crystal  space group  theory  remark  energy relative to the Cmmm structure [meV/atom]
AgSbTe2  R-3m  LDA  doubtful: it includes the strain energy of another functional's geometry  -77.67
triuranium octoxide  P-31m  HSE  doubtful: it includes the strain energy of another functional's geometry  325.7